Simulation summary

PET-OMat-S (machine-learned potential) run on IrCo2Al4 [R-3m] (remark: without LO-TO splitting) finished: highest optical phonon frequency at Γ = 376 cm⁻¹
rVV10 run on LiCrBr4 [P2/m] (remark: without LO-TO splitting) finished: highest optical phonon frequency at Γ = 301 cm⁻¹
PET-OMAD-S (machine-learned potential) run on Pd4Ag5 [I4/mmm] (remark: without LO-TO splitting) finished: highest optical phonon frequency at Γ = 178 cm⁻¹
DFT-PBEsol run on Ni3PdB2 [Fmm2] (remark: without LO-TO splitting) finished: highest optical phonon frequency at Γ = 497 cm⁻¹
DFT-PBEsol run on V2Ti3N4 [C2/m] (remark: without LO-TO splitting) finished: highest optical phonon frequency at Γ = 699 cm⁻¹
MACE-MPA-0 (machine-learned potential) run on Rh2FeGe [I4/mmm] (remark: without LO-TO splitting) finished: highest optical phonon frequency at Γ = 198 cm⁻¹
MACE-MPA-0 (machine-learned potential) run on Ga2In3P2As3 [Cm] (remark: without LO-TO splitting) finished: highest optical phonon frequency at Γ = 333 cm⁻¹
MACE-MPA-0 (machine-learned potential) run on SnHg2Rb2I4 [I4/mmm] (remark: without LO-TO splitting) finished: highest optical phonon frequency at Γ = 98 cm⁻¹
PET-OMAD-S+D3(BJ) (machine-learned potential) run on ordered In0.5Ga0.5S [P63mc] (remark: without LO-TO splitting) finished: highest optical phonon frequency at Γ = 334 cm⁻¹
MACE-MPA-0 (machine-learned potential) run on NiRh8 [I4/mmm] (remark: without LO-TO splitting) finished: highest optical phonon frequency at Γ = 206 cm⁻¹
MACE-MPA-0 (machine-learned potential) run on SnInZn [F-43m] (remark: without LO-TO splitting) finished: highest optical phonon frequency at Γ = 110 cm⁻¹
DFT-PBEsol run on Sn2IrRhBa [P4/nmm] (remark: without LO-TO splitting) finished: highest optical phonon frequency at Γ = 192 cm⁻¹
DFT-PBEsol run on Co5V2Ta [I4/mmm] (remark: without LO-TO splitting) finished: highest optical phonon frequency at Γ = 337 cm⁻¹
DFT-PBEsol run on Al3Cu2Ni3 [P-1] (remark: without LO-TO splitting) finished: highest optical phonon frequency at Γ = 375 cm⁻¹
DFT-PBEsol run on YMg6Ca2 [P6/mmm] (remark: without LO-TO splitting) finished: highest optical phonon frequency at Γ = 241 cm⁻¹
DFT-PBEsol run on Cd4MgS3Te2 [I-4m2] (remark: without LO-TO splitting) finished: highest optical phonon frequency at Γ = 302 cm⁻¹
MACE-MPA-0 (machine-learned potential) run on CuPt5 [C2/m] (remark: without LO-TO splitting) finished: highest optical phonon frequency at Γ = 194 cm⁻¹
DFT-PBEsol run on Sr3Mg2Au3Sn [Amm2] (remark: without LO-TO splitting) finished: highest optical phonon frequency at Γ = 225 cm⁻¹
PET-MAD-S 1.6 (machine-learned potential) run on In6Au2Pd [Immm] (remark: without LO-TO splitting) finished: highest optical phonon frequency at Γ = 150 cm⁻¹
PET-MAD-S 1.6 (machine-learned potential) run on Mo2WTa [P4/mmm] (remark: without LO-TO splitting) finished: highest optical phonon frequency at Γ = 244 cm⁻¹
PET-OMat-S (machine-learned potential) run on Mo6Ta [R-3] (remark: without LO-TO splitting) finished: highest optical phonon frequency at Γ = 237 cm⁻¹
PET-OMat-S (machine-learned potential) run on Bi2AuY [P4/nmm] (remark: without LO-TO splitting) finished: highest optical phonon frequency at Γ = 121 cm⁻¹
MACE-MPA-0 (machine-learned potential) run on HfGeO4 [I41/amd] (remark: without LO-TO splitting) finished: highest optical phonon frequency at Γ = 867 cm⁻¹
PET-OMat-S (machine-learned potential) run on La3Pd2Sn4 [C2/m] (remark: without LO-TO splitting) finished: highest optical phonon frequency at Γ = 179 cm⁻¹